DFT results

bare W(110), reaction MoCl5 → MoCl4* + Cl* at a full inhibitor layer of acetylacetone (enol) (bound by Hacac → C5H7O2* + ½ H2; 2.7 per nm²), less one molecule per cell,, 1.48 nm² cell by r2SCAN+rVV10 (remark: not checked against measurements; other bonds change too) => reaction energy (from the separated reactants to the adsorbed products) -6.63 eV
the reaction Ru(C2H5)F4* → Ru(C2H4)F4* + H* on Ru(0001) by rev-vdW-DF2 (remark: this method puts whole depositions too far uphill) => reaction energy (each species adsorbed separately) -0.27 eV
c-[C(CH2CH3)(O)CHCHCHCHCH]* + O* → c-[C(CH2CH3)(O)CCHCHCHCH]* + OH* on Mo(321) by r2SCAN+rVV10//rev-vdW-DF2 (remark: not checked against measurements) => reaction energy (each species adsorbed separately) 0.45 eV
OH-terminated amorphous SiO2 (4.1 OH nm⁻²), reaction O-H* + HfCp2Me2 → O-Hf(C5H5)2Me* + CH4 (HfCp2Me2 = bis(cyclopentadienyl)dimethylhafnium), supercell area of 1.45 nm² by HSE06-D3(BJ)//r2SCAN+rVV10 (remark: not checked against measurements; one patch of a glass that a learned potential made; the slab has a lower form) => reaction energy (from the separated reactants to the adsorbed products) -2.76 eV, reaction energy (from the separated reactants to the separated products) -2.58 eV, desorption energy of the gaseous product 0.18 eV
bond scission in adsorbed SiFI yielding SiI* + F* on the Si/Ti-terminated (131) plane of the C54 polymorph of TiSi2 (Miller indices for a < b < c) by rev-vdW-DF2 (remark: not checked against measurements; the surface itself rearranges) => reaction energy (each species adsorbed separately) 0.07 eV
IrI3(a) → IrI2(a) + I(a) on the Ir(111) facet by RPBE//rev-vdW-DF2 (remark: this method puts whole depositions too far uphill) => reaction energy (each species adsorbed separately) -0.01 eV
AlH(CH3)* → AlH* + CH3* on Al-terminated Al3Ta(110) by optB88-vdW//rev-vdW-DF2 (remark: this method puts whole depositions too far uphill) => reaction energy (each species adsorbed separately) 0.68 eV